r2SCANh predicts that 1:2 ordered perovskite Ba3MgTa2O9 has a net magnetic moment of 0.00 μB per atom. r²SCAN gives KZn4SbO7 in P63mc a density of 5.47 g/cm³, an energy above competing phases of -7 meV/atom and a cohesive energy of 3.94 eV/atom. r2SCAN+rVV10 gives AgAuS in C2/m a formation energy of -0.10 eV per atom. r²SCAN gives Y2MgCu2 in P4/mbm a density of 5.07 g/cm³, an energy above competing phases of -13 meV/atom, a cohesive energy of 3.78 eV/atom and a states at Fermi level of 1.07 per eV per atom.